- Y2CdS4 thiospinel, -3% (001) biaxial strain: GLLB-SC hole mass (harmonic mean over directions) 0.654 m_e